DFT results

We ran HSE06 on r2SCAN geometries on C substituting for Si at the 90° Shockley partial in Si in Fd-3m, No. 227 (Burgers vector 1/6⟨112⟩, line along ⟨110⟩, glide plane (111), core structure: glide set, with the double-period reconstruction, one defect per 15.4 Å of line) (remark: not checked against measurements) and found that its most stable charge state at the dislocation core with the Fermi level at mid-gap is 0.00 e and its ground-state charge of the defect in bulk material away from the dislocation, E_F at the middle of the band gap is 0.00 e.
When Al/Ti(0001) (single adatom) is calculated with RPBE (remark: the same calculation in r2SCAN+rVV10 missed its lab check on metal adatoms), the atomic adsorption energy with respect to the isolated atom (negative means binding) is -3.258 eV.
We ran ωB97X-D3(BJ) on the gas-phase protolysis Rh(cod)Cp + CH3OH → Rh(CH3O)(cod) + CpH (cod: 1,5-cyclooctadiene) and found that its entropy of activation at 298 K and 1 bar (singlet pathway, from separated reactants) is -174.7 J/(mol K) and its ΔZPE‡ (singlet, relative to separated reactants) is -7.0 kJ/mol.
We ran RPBE on r2SCAN geometries on vacancy-assisted Au migration in WSi2 in I4/mmm, No. 139 (on the W sublattice, in a pair with one W vacancy) (remark: not checked against measurements; an upper bound; activation energies built on it missed their lab check) and found that its migration barrier within the (001) plane is 6.40 eV, its upper bound on the barrier to 3D long-range migration, E_m is 7.40 eV and its highest saddle-point energy for solute jumps, relative to the most stable solute–vacancy pair is 2.00 eV.
When a CuInP2S6 monolayer (CuInP2S6-type) (at -2% biaxial strain, uniform polarization reversal at fixed lattice, starting with the dipole pointing up, s is the path length over all atoms) is calculated with r2SCAN+rVV10 (remark: not checked against measurements), the energy relative to the start at s = 0.24 Å is 21.8 meV per 10-atom cell, the energy relative to the start at s = 0.48 Å is 65.5 meV per 10-atom cell, the energy relative to the start at s = 0.71 Å is 110.6 meV per 10-atom cell, the energy relative to the start at s = 0.95 Å is 147.6 meV per 10-atom cell, the energy relative to the start at s = 1.17 Å is 172.6 meV per 10-atom cell and the energy relative to the start at s = 1.43 Å is 183.3 meV per 10-atom cell.
When Cr replacing Hf in monoclinic HfO2 in P21/c, No. 14 (total magnetic moment 2 μB for q = 0 and 3 μB for q = -1) is calculated with HISS (remark: the host also self-traps holes; such values missed their lab check), the photon energy of vertical emission on hole capture at charge -1, if radiative is 0.48 eV and the vertical valence-band-to-defect transition energy, initial charge 0 is 2.98 eV.
We ran HSE06+rVV10 on r2SCAN+rVV10 geometries on single Sn atom on freestanding monolayer h-BN with a divacancy (remark: the same calculation in r2SCAN+rVV10 missed its lab check) and found that its adsorption energy at the most stable site, relative to the isolated atom (positive = bound) is 7.05 eV, its E_TS − E_free atom for penetration through the sheet is -5.92 eV, its lowest-energy-site energy with respect to an adatom on the pristine monolayer is -6.52 eV and its energy relative to an adatom on the pristine sheet at the transition state for passing through is -5.38 eV.
We ran LAK on r2SCAN geometries on an In atom (bonded to 6 O; 3.98 Å from the defect) at an O vacancy holding one H (charge +1; as H on metal; the missing O was bonded to 1 In and 3 Zn; nearest metals In at 2.0 Å, Zn at 2.1 Å, Zn at 2.2 Å, Zn at 2.7 Å and Zn at 3.2 Å) in amorphous indium gallium zinc oxide with an atomic ratio of In:Ga:Zn = 3:1:1 (remark: such values missed their lab check, which had only other elements; a learned potential made the glass) and found that its ¹¹⁵In quadrupolar coupling constant C_Q is 231 MHz.
We ran RPBE//rev-vdW-DF2 on the reaction CH3CH(CH2)NC(CH3)NC(CH2)CH3* → CH3C(CH2)NC(CH3)N* + CH3CHCH2* on Cu(111) and found that its barrier height from the adsorbed reactant to the transition state is 1.28 eV.
We ran PBEsol on r2SCAN+rVV10 geometries on a Pca2_1 Hf0.5Zr0.5O2 (011) slab in vacuum (7 cation layers) (adsorbate-free, polar along c, Hf and Zr ordered in alternate layers) (remark: not checked against measurements; includes the effect of the field from its faces' net charge; it may have no barrier to the lower form; only metastable) and found that its surface excess energy per unit area relative to the parent crystal, averaged over both sides is 1.679 J/m^2 and its total energy relative to the bulk m-phase (P21/c) is 616.3 meV per cation.
When the elementary step cyclo[CCHCHCHCH]* + O* -> cyclo[CCCHCHCH]* + OH* on the Mo(110) surface is calculated with optB88-vdW//rev-vdW-DF2 (remark: not checked against measurements), the ΔE_rxn (species adsorbed separately) is 0.61 eV.
We ran binary-encounter-Bethe (BEB) theory on Hartree-Fock orbitals with an ωB97M-V threshold on gaseous Ru(EtCp)(dmpd) (name: (2,4-dimethylpentadienyl)(ethylcyclopentadienyl)ruthenium (DER)) (remark: not checked against measurements; Hartree-Fock's electronic state may differ from DFT's) and found that its maximum total EI cross section is 38.5 Å² and its energy of the electron-impact ionisation cross-section maximum is 74 eV.
When the complexation of aqueous [Si(OH)4] by C6H6O to form [Si(C6H5O)(OH)3] with loss of H2O (ligand, in any protonation state: phenolate) is calculated with ωB97M-V/SMD//B3LYP-D4 with 12 explicit outer waters (remark: not checked against measurements, and ωB97M-V/SMD's mean absolute error on binding constants is 1.8 log units), the log K value for the reaction at 25 °C is -2.1 and the ΔG°_rxn(25 °C) is 12.0 kJ/mol.
We ran transition-state theory on HSE06-D3(BJ)//r2SCAN+rVV10 on bis(cyclopentadienyl)dimethylhafnium adsorbed on AlN(0001), with NH2 on three in four of the top Al atoms and NH3 on the rest (1.00 nm² cell) (remark: not checked against measurements; the polar slab has an unscreened field) and found that its Arrhenius E_des for intact molecular desorption at 250 °C is 0.63 eV, its log10 of the rate coefficient for molecular desorption in s⁻¹ at 150 °C is 9.6, its log10 of the rate coefficient for molecular desorption in s⁻¹ at 250 °C is 11.1, its log10 of the rate coefficient for molecular desorption in s⁻¹ at 350 °C is 12.1 and its log10 of the rate coefficient for molecular desorption in s⁻¹ at 450 °C is 12.7.
We ran LAK on r2SCAN geometries on an O atom (bonded to 2 In and 2 Zn; 3.43 Å from the defect) at an O vacancy (charge 0; the missing O was bonded to 2 Ga and 1 Zn; nearest metals Zn at 1.5 Å, Ga at 1.6 Å, Ga at 2.3 Å, Ga at 2.5 Å and Ga at 3.4 Å) in amorphous indium gallium zinc oxide with an atomic ratio of In:Ga:Zn = 2:1:1 (remark: such values missed their lab check; a learned potential made the glass) and found that its ¹⁷O QCC (C_Q) is 1.13 MHz.
When the reaction Hf(OtBu)4 → Hf(OtBu)3* + OtBu* (Hf(OtBu)4 = tetrakis(tert-butoxo)hafnium) at a full inhibitor layer of bis(dimethylamino)dimethylsilane (bound by SiMe2(NMe2)2 → SiC6H17N2* + ½ H2; 1.9 per nm²) on clean Ru(0001) surface (A = 1.57 nm², P = 10 Pa) is calculated with transition-state theory on optB88-vdW//r2SCAN+rVV10 (remark: not checked against measurements; from a constrained structure, not a true saddle; the inhibitors move aside, over an unknown barrier; with estimated vibrations), the log10 of the rate constant from the adsorbed state in s⁻¹ at 250 °C is -28.4.
When the gas-phase dissociative electron attachment e⁻ + InBr2 → InBr + Br⁻ is calculated with PBE0-D3(BJ)//ωB97X-D3(BJ) (remark: not checked against measurements), the 0 K thermochemical limit for the reaction is -1.72 eV.
When wurtzite AlN with Zn on 16.7% of the cation sites and Ti on 16.7% of the cation sites (stress-free, one quasi-random Al32Zn8Ti8N48 cell, uniform polarization reversal through the layered hexagonal structure) is calculated with HSE06 on r2SCAN+rVV10 geometries (remark: not checked against measurements), the polarization switching barrier is 155.8 meV per formula unit.
When Ti-doped tetragonal Hf0.5Zr0.5O2 (P42/nmc) with 6.25% of the cation sites substituted (epitaxially strained to the (111) plane of the polar phase at -1% biaxial strain, in its own lowest-energy orientation, single Hf15Zr15Ti2O64 SQS) is calculated with LDA (remark: not checked against measurements; the tetragonal cell is distorted, and is tetragonal only on average), the pseudocubic short-axis length is 5.014 Å, the pseudocubic lattice parameter b_pc, with a_pc ≤ b_pc ≤ c_pc is 5.032 Å and the longest edge of the pseudocubic cell is 5.124 Å.
When an Al vacancy defect in Al2Y in Fd-3m, No. 227 is calculated with PBEsol + dilute-defect thermodynamics with r2SCAN vibrations (remark: the same calculation in r2SCAN missed its lab check on diffusion in compounds), the log₁₀ of the thermal-equilibrium defect concentration per lattice site at 400 °C at exact stoichiometry is -11.6, the log10 c_eq (per lattice site) at 400 °C, Al-rich by 0.2 at.% is -14.4 and the log10 c_eq (per lattice site) at 400 °C, Y-rich by 0.2 at.% is -8.7.
When the transition state in the aqueous cleavage of the Ge-H bond of GeH(GeH3)2-H (a cluster model of germanium) by HF2⁻ (no further explicit waters, etchant at 1 mol/L, direct path with no adduct; at this point: Ge-F forms, Ge-H breaks and H transfer) is calculated with B3LYP-D4/C-PCM, the Ge–H_LG distance (LG: leaving group) is 2.024 Å, the magnitude of the imaginary wavenumber is 492 cm⁻¹, the germanium–fluorine separation along the forming bond is 1.922 Å and the entering group–reaction centre–leaving group angle is 176 deg.
When atomic molybdenum adsorbed as a layer on Si-terminated tetragonal MoSi2(112) (supercell area of 1.24 nm²) is calculated with r2SCAN+rVV10//rev-vdW-DF2 (remark: not checked against measurements), the adlayer formation energy per adsorbate at 0.8/nm², with bulk Mo as the reference state is 0.64 eV, the adlayer formation energy per adsorbate at 3.2/nm², with bulk Mo as the reference state is 0.53 eV, the adlayer formation energy per adsorbate at 4.8/nm², with bulk Mo as the reference state is 0.51 eV, the adlayer formation energy per adsorbate at 6.5/nm², with bulk Mo as the reference state is 0.57 eV, the adlayer formation energy per adsorbate at 17.7/nm², with bulk Mo as the reference state is 0.62 eV and the adlayer formation energy per adsorbate at 19.4/nm², with bulk Mo as the reference state is 0.63 eV.
We ran HSE06 on r2SCAN geometries on a Zn atom (bonded to 4 O; 3.13 Å from the defect) at an O vacancy holding one H (charge -1; as H on metal; the missing O was bonded to 1 In, 2 Ga and 1 Zn; nearest metals Ga at 2.0 Å, Zn at 2.0 Å, Ga at 2.2 Å, In at 2.4 Å and Zn at 3.3 Å) in InGaZnO4 in the amorphous phase (remark: such values missed their lab check; a learned potential made the glass; it may ionize in a larger cell; metals trap two of the electrons, and in HSE06 such forms are almost never as stable as charge +1; the sign means little, as η is near 1) and found that its zinc-67 quadrupolar coupling C_Q is -18.3 MHz.
We ran r2SCAN-D4/SMD//B3LYP-D4 with no outer waters on the half-reaction [Ge(OH)5]⁻(aq) + 2 H⁺(aq) + 2 e⁻ → [Ge(OH)3]⁻(aq) + 2 H2O (remark: the same calculation in ωB97M-V/SMD missed its lab check; the method's mean absolute error on like measurements is 0.26 V) and found that its standard-state reduction potential referenced to SHE is -0.24 V.
We ran r2SCAN ΔSCF on r2SCAN+rVV10 geometries on an N atom (bonded to 2 C and Si) of intact adsorbed SiH2(NMe2)2 on clean NiSi(010) slab (Miller indices referred to the Pnma cell with b shortest) (areal coverage of 0.89 per square nanometer) (remark: not checked against measurements; the thin slab distorts; the surface is metastable, as it has a lower form; the hole is probably overscreened in this small cell) and found that its core-level N 1s binding-energy shift (relative to N bonded to 2 C and Si in gaseous SiH2(NMe2)2, after adding the adsorbate-free surface's work function) is -0.11 eV and its final-state (screening) part of the N 1s shift (relative to N bonded to 2 C and Si in gaseous SiH2(NMe2)2, after adding the adsorbate-free surface's work function) is -1.89 eV.
We ran scalar-relativistic LDA on a free pair of neutral manganese and mercury atoms (energy: CM frame, scattering: classical, potential: repulsive part, state: lowest found) (remark: not checked against measurements) and found that its diffusion cross-section Q⁽¹⁾ at E = 100 eV is 4.59 Å², its diffusion cross-section Q⁽¹⁾ at E = 300 eV is 2.85 Å², its diffusion cross-section Q⁽¹⁾ at E = 1000 eV is 1.61 Å² and its diffusion cross-section Q⁽¹⁾ at E = 3000 eV is 0.887 Å².
When Cl replacing P in In4AsP3 in P-43m, No. 215 (ordered phase of the alloy) is calculated with HSE06, the nearest-neighbour Cl–In distance, charge state 0 is 2.57 Å and the Cl off-site displacement, q = 0 is 1.07 Å.
We ran RPBE ΔSCF on r2SCAN+rVV10 geometries on a surface Co atom (bonded to 9 Co, and to Si of the adsorbate; level with the adsorbate-free surface's top heavy atom; one of 3 alike) beside reacted SiMe3Cl (split into C2H6Si (on Co), CH3 (on Co) and Cl (on Co)) on clean Co(0001) surface (areal coverage of 1.19 per square nanometer) (remark: its lab check passed, but had no case like this; other products may be lower; about the mean of a spin-split line) and found that its Co 2p3/2 binding energy shift relative to the substrate peak is -0.05 eV.
We ran r2SCAN+rVV10 on a short-circuited metal-ferroelectric-metal capacitor of P4mm BaTiO3(001) with SrO-terminated SrRuO3(001) as the metal (21 cation planes thick, ending in TiO2, cubic perovskite SrRuO3 strained to fit the film, abrupt single-domain model, planes counted from the interface that the polarization points away from) (remark: not checked against measurements) and found that its average Bader charge of the cations in cation plane 1 is 2.30 e, its average Bader charge of the cations in cation plane 2 is 1.56 e, its average Bader charge of the cations in cation plane 3 is 2.30 e, its average Bader charge of the cations in cation plane 4 is 1.56 e, its average Bader charge of the cations in cation plane 5 is 2.30 e and its average Bader charge of the cations in cation plane 6 is 1.56 e.
We ran B3LYP-D4/C-PCM on the cleavage of the Si-Cl bond in Si(OH)3-Cl by aqueous F⁻ (3 extra explicit H2O, [etchant] = 1 M, associative pathway) (remark: this method missed its lab check) and found that its ΔG(lower → upper point) at T = 25 °C using the barrier-determining pair from ωB97M-V is 36.9 kJ/mol.
When the etch step *IrF + *F → IrF2(g) (the Ir is an adatom, and takes F from the terrace) on Ir(111) bearing 3.9 terrace F per nm² (1.02 nm² supercell) is calculated with rev-vdW-DF2//r2SCAN+rVV10 (remark: not checked against measurements; its electronic state is in doubt; the open-shell product is less sure; the product is barely a minimum), the desorption energy (E_des) of the gas-phase product is 3.75 eV.
We ran LDA on (Zn, Si) co-doped layered hexagonal AlN with 25% Zn and 25% Si on the cation sites, layers held flat (σ = 0, single SQS configuration, Al24Zn12Si12N48) (remark: not checked against measurements) and found that its ΔE vs. wurtzite (B4) is 354.9 meV per formula unit.